tetragonal RbPb (I4$_{1}$/acd) by r²SCAN → bulk modulus B 12 GPa